Simulation summary

gas-phase dissociative electron attachment e⁻ + ScPhCl2 → ScCl2 + Ph⁻ | PBE0-D3(BJ)//ωB97X-D3(BJ) (remark: not checked against measurements) | thermochemical threshold at 0 K 2.53 eV
TiAlN2 [I41/amd], Ir on N's site, an ordered alloy | DFT (r2SCAN) (remark: not checked against measurements) | solution energy of Ir relative to bulk Ir and N2 9.00 eV
non-crystalline Ta3N5, one H2 molecule, at one cell's bottleneck, in a ring of 4 Ta and 4 N atoms, centred 1.9 Å from the nearest atom of the undisturbed glass, closest contact H to N 1.90 Å | r2SCAN+rVV10 (remark: a learned potential made the glass; bonds of the glass change; for the intact gas, which may also react with the glass) | distance covered in the barrier-crossing hop 3.1 Å | max. net displacement of a matrix atom in the diffusion jump 0.8 Å | single-hop migration barrier from the shallower site (coarser settings) 0.11 eV | energy barrier for that single jump from its lower-energy side at coarser settings 0.91 eV
α-quartz SiO2 [P3221], Al on Si's site next to Zr on Si's site, charge 0, spin 1/2, about C1 symmetry, nucleus: Si with 4 O at 1.60 to 1.62 Å, 4.78 Å from the atom with the most spin | PBEsol on HSE06 geometries (remark: HSE06, which gave the structure, may spread the hole too far) | Voronoi spin population of the atom 0.000 electrons
Nb-doped α-Ga2O3 (R-3c) with 6.25% of the Ga sites substituted (2.6×10²¹ cm⁻³), regularly spaced neutral dopants, constrained to the pristine r2SCAN cell, no SO coupling | DFT (r2SCAN) (remark: not checked against measurements; dopant states pin the Fermi level, so the carrier count is an estimate) | magnetic moment per dopant atom 1.93 μB | Nb magnetic moment 1.45 μB | magnetization on the sites adjacent to Nb 0.06 μB
SiHCl3(ads) → SiHCl2(ads) + Cl(ads) on NbSi2(10-12) (Si termination, F precoverage 16.3 nm⁻²), A = 1.53 nm² | harmonic transition-state theory on rev-vdW-DF2 (remark: this method missed its lab check on clean surfaces' barriers; the surface itself rearranges; the layer has a lower arrangement that the search missed; the barrier may be too high, as the path starts above the reactants' lowest state; the layer rearranges into a higher form than its reference, and a lower one may exist; may include a further rebuilding of the surface) | log10 of the rate constant of the forward reaction in s⁻¹ at 200 °C -33.1 | log10 of the rate constant of the forward reaction in s⁻¹ at 300 °C -25.3 | log10 of the rate constant of the forward reaction in s⁻¹ at 400 °C -19.8
low-density amorphous InGaZnO4 (5.24 g/cm³), In atom (bonded to 5 O; 3.56 Å from the defect) at an O vacancy with one H 4.2 Å away (charge -1; as H on metal; the missing O was bonded to 2 In and 1 Zn; the metals nearest to the vacant site are In at 1.6 Å, In at 1.8 Å, Zn at 2.2 Å, Zn at 2.6 Å and In at 3.4 Å) | LAK on r2SCAN geometries (remark: such values missed their lab check, which had only other elements; a learned potential made the glass; metals trap two of the electrons, and in HSE06 such forms are almost never as stable as charge +1) | C_Q (e²qQ/h) of ¹¹⁵In -394 MHz
polar orthorhombic (Pca21) Hf0.5Zr0.5O2 with Ca on 3.12% of the cation sites and Ta on 6.25% of the cation sites, stress-free, one quasi-random Zr15Hf14Ta2CaO64 cell, single domain, axis 1 the long one and 3 along the polarization as counted from fluorite | DFT (r2SCAN) (remark: not checked against measurements) | stiffness matrix element C44 89 GPa | stiffness matrix element C55 86 GPa | stiffness matrix element C66 126 GPa
H at the Σ9 (114)[1-10] symmetric tilt grain boundary in bcc W, interstitial, 1.17 solute atoms per nm² | PBEsol + SOC + Landauer transport (remark: the same calculation in r2SCAN missed its lab check on pure metals' clean boundaries; may not be converged) | excess specific resistance relative to the clean boundary -0.030 fΩ m² | Sharvin-corrected specific resistance 1.57 fΩ m² | average electron reflection coefficient 55.9 % | Landauer conductance per unit area 0.3556 ×10¹⁵ S/m²
gas-phase ion-pair formation e⁻ + BMe3(OMe2) → BMe2(OMe2)⁺ + CH3⁻ + e⁻ | r2SCAN-D4//ωB97X-D3(BJ) (remark: not checked against measurements) | thermochemical threshold at 0 K 8.32 eV
rutile germanium oxide, fluorine-antimony pair (F_O–Sb_Ge), charge 0, atom: Sb with 5 O at 2.02 to 2.16 Å and 1 F at 2.35 Å, part of the defect | PBEsol ΔSCF on r2SCAN geometries (remark: such values missed their lab check, which had only other elements) | Sb 3d core-level shift with respect to Sb_Ge in the +1 charge state -2.14 eV
a Ga dangling bond (backed by three N) with added H near the interface of Si3N4 on the polar faces of GaN, 0.6 Å into the GaN from interface 1, the Ga face, (0001), of GaN against Si3N4 | HISS (remark: one site in one model; shallow levels aren't counted; a lower structure may be missing; a form with H as a separate proton is probably lower) | lowest-energy charge state over the entire GaN bandgap 0.00 e
aqueous cleavage of the Si-H bond of Si(OH)-H on an edge of a ten-atom cage cut from silicon and capped with H, as on a (100) face (a cluster model of silicon) by F⁻ with NH4⁺, explicit solvation by 3 extra waters, 1 molar etchant in preassociated form, associative channel | PBE0-D3(BJ)/SMD//B3LYP-D4 (remark: this method missed its lab check) | complexation free energy at 25 °C (reactant complex minus separated reactants) 9.5 kJ/mol | free energy of the adduct intermediate relative to the isolated reactants at 25 °C 37.7 kJ/mol | relative Gibbs energy of TS2 (Si-H cleavage and H transfer, 25 °C, separated reactants = 0) 67.9 kJ/mol | ΔGPC relative to isolated reactants (T = 25 °C) -42.3 kJ/mol
initially bare Ge(100), with buckled dimers (p(2×2)), then modified (added Cl: 3.1 per nm²), recoil ejection of Cl from the surface, kick along the outward normal to the Cl atom, which has 1 Cl-Ge bond to the surface and is outermost, 1.28 nm² cell at 0 K, one trajectory after a recoil of 4.041 eV | r2SCAN molecular dynamics | net potential-energy increase ΔEp after 13.14 fs 0.97 eV | net potential-energy increase ΔEp after 25 fs 1.83 eV | net potential-energy increase ΔEp after 42.73 fs 2.61 eV | net potential-energy increase ΔEp after 65.66 fs 3.09 eV | net potential-energy increase ΔEp after 92.35 fs 3.33 eV
an intermediate of the gas-phase ligand exchange TaH2I3 + BH3 → TaH3I2 + BH2I, singlet, with both the old and the new bonds | ωB97M-V//ωB97X-D3(BJ) (remark: not checked against measurements) | ΔH_298 with respect to the isolated reactants -103.7 kJ/mol
pristine Cu(111), O atom (bonded to C and Hf, and to Cu of the surface; one of 2 alike) of intact adsorbed Hf(OtBu)4, coverage 0.67 × 10¹⁴ cm⁻² | r2SCAN+rVV10 | r(O-C) 1.45 Å | r(O-Hf) 2.11 Å | adsorbate–surface O–Cu bond length 2.05 Å | height z (z = 0 at the top heavy atom of the adsorbate-free surface) 2.3 Å
gas-phase oxidative addition NbHCp2 + CH3OH → NbH2(CH3O)Cp2 | ωB97X-D3(BJ) (remark: the path may end in a higher isomer of the product) | entropy of reaction at 298 K and 1 bar -181.6 J/(mol K) | change in zero-point energy on reaction 3.9 kJ/mol
bare rutile-phase TiO2(110) slab, ligand transfer O* + Hhfac → O-H* + hfac*, which hands hfac to a top Ti atom (originally bonded to 5 O), cell area 1.15 nm² | r2SCAN+rVV10 (remark: not checked against measurements; sensitive to the slab's thickness) | activation energy from the adsorbed state 0.22 eV | transition state energy with respect to the separated reactants -1.11 eV | Eb,rev 0.28 eV | overall activation energy, taken as the largest climb from any state to a later one 0.22 eV
substitutional Si on an Ga site near the amorphous SiO2/amorphous InGaZnO4 interface, 3.7 Å into the amorphous InGaZnO4 from interface 2, at a site bonded to 5 O, Fermi level at the VBM of amorphous InGaZnO4, against Si and α-Ga | hybrid DFT (HSE06) (remark: one site in one model; a hybrid's energy for a metal is a doubtful reference; not checked against measurements) | defect formation energy E_f for q = +1 -5.61 eV
diamond cubic elemental silicon, gold-gallium pair (Au_Si–Ga_Si), charge 0, spin 1, about C3v symmetry, nucleus: Si with 4 Si at 2.34 to 2.36 Å, 3.91 Å from the atom with the most spin, mean of 6 alike | r2SCAN on HSE06 geometries (remark: the ground state is unsure; the isotropic part lacks core polarization) | ²⁹Si a_iso -6.24 MHz | ²⁹Si anisotropic HFCC A_aniso (A∥ = A_iso + 2A_aniso) -1.88 MHz
amorphous multicomponent oxide with In, Ga and Zn cations in a mole ratio of 1:4:1, O atom (bonded to 1 In, 1 Ga and 1 Zn at 1.84 to 2.08 Å), no defects, quench #6 | r2SCAN with semicore states (remark: such values missed their lab check; a learned potential made the glass) | ¹⁷O quadrupole coupling constant (C_Q) 4.64 MHz
CHCHCHCCH* → CHCCH* + C2H2* on Co/Si-terminated CoSi2(110) | optB88-vdW//rev-vdW-DF2 (remark: not checked against measurements) | surface reaction energy ΔE, each adsorbate in its own cell 0.77 eV
an extra Ag atom in amorphous Ta2O5, charge +1, mean over cells | DFT (r2SCAN) (remark: a learned potential made the glass) | Bader charge of Ag at the start of migration 0.74 e | net spin moment at the start of migration 0.0 μB | distance from Ag to its nearest atom at the start of migration 2.33 Å | glass strain energy at the initial minimum of the migration path 0.25 eV
AbC AbC-stacked parallel bilayer of CaCl2 with the CdI2 layer structure, bottom-up stacking notation, uppercase anions | HSE06 on r2SCAN+rVV10 geometries (remark: not checked against measurements) | valence-band maximum (VBM) energy referenced to the upper vacuum level, at a fraction 0.19 of the path from Γ to K -8.994 eV | wavefunction weight on layer 1 from the bottom at the valence band edge Ev 50 % | wavefunction weight on layer 2 from the bottom at the valence band edge Ev 50 % | M-point conduction-band minimum (CBM) measured from the upper-surface vacuum level -1.900 eV | layer-resolved CBM weight (layer 1, numbered bottom to top) 50 % | layer-resolved CBM weight (layer 2, numbered bottom to top) 50 %